Computed values

rutile GeO2 [P42/mnm], Au on Ge's site, charge 0, spin 1/2, about C2h symmetry, nucleus: Ge with 6 O at 1.82 to 1.93 Å, 2.94 Å from the atom with the most spin, mean of 2 alike | HSE06 (remark: the isotropic part lacks core polarization) | isotropic ⁷³Ge hyperfine constant 6.47 MHz | anisotropic ⁷³Ge hyperfine coupling constant b (A∥ = a + 2b) -0.15 MHz
zinc-blende SiGe [F-43m], Ta on Si's site, an ordered alloy, charge 0, spin 1/2, about D2d symmetry, nucleus: Ge with 3 Si at 2.39 to 2.40 Å and 1 Ta at 2.53 Å, 2.53 Å from the atom with the most spin, mean of 4 alike | DD-PBE0 on HSE06 geometries (remark: the isotropic part lacks core polarization) | isotropic ⁷³Ge hyperfine constant 12.1 MHz | anisotropic ⁷³Ge hyperfine coupling constant b (A∥ = a + 2b) 0.45 MHz
diamond-cubic Ge [Fd-3m], Hg on Ge's site, at the measured lattice, charge -1, spin 1/2, about Cs symmetry, nucleus: Ge with 4 Ge at 2.43 to 2.46 Å, 6.26 Å from the atom with the most spin | DD-PBE0 on HSE06 geometries (remark: probably depends on the cell's size; sensitive to the k-mesh; the isotropic part lacks core polarization) | isotropic ⁷³Ge hyperfine constant -2.40 MHz | anisotropic ⁷³Ge hyperfine coupling constant b (A∥ = a + 2b) -0.98 MHz